Computed values

Ba2MgIn4Al3 (space group P-4m2)
functional: r²SCAN
imaginary dielectric function ε2 (interband only) at 3 eV: 16
imaginary dielectric function ε2 (interband only) at 5 eV: 4.1

Rb2SnBr3Cl (space group Immm)
functional: r2SCAN+rVV10
atomic volume: 38.4 Å³/atom

AgRhO3 (space group R-3)
functional: r²SCAN
partial DOS of Ag 4d states at EF per eV and Ag atom: 0.41
partial DOS of Rh 4d states at EF per eV and Rh atom: 1.04
partial DOS of O 2p states at EF per eV and O atom: 0.43

Ca2IrPdP2 (space group Pmc2_1)
functional: r²SCAN
unscreened Drude plasma energy: 2.71 eV
minimum Drude plasma frequency over polarization directions: 1.98 eV
lowest bulk plasmon energy: 16.41 eV
solar absorptance at zero transmittance: 57 %
luminous transmittance of a 10 nm thick film: 37 %
spectral width of the hyperbolic regime: 0.00 eV

SrPd2GaSn (space group P4/nmm)
functional: r²SCAN
volume-normalized absorption cross section of a small nanosphere in water (400–700 nm): 36 μm²/μm³
volume-normalized absorption cross section of a small nanosphere in water (700–1350 nm): 5.0 μm²/μm³

Ba3Pt2Sb3 (space group Cmcm)
functional: r2SCAN+rVV10
wavelength of the reflectance dip: 390 nm
reflectivity at the bottom of the spectral dip: 31 %

AgZnCoF6 (space group Cc)
functional: r2SCAN+U
electron DOS effective mass: 14 mₑ
conduction-band effective DOS at room temperature: 1.3e+21 per cm³
E(next same-spin CB) − E(lowest CB): 0.00 eV
hole eff. mass: 6.0 mₑ
DOS effective mass m*_DOS (holes): 9.1 mₑ
effective density of states at the valence band edge at room temperature: 6.9e+20 per cm³

Ca2P (space group I4/mmm)
functional: r2SCAN+rVV10
electronic DOS at the Fermi energy: 0.25 per eV per atom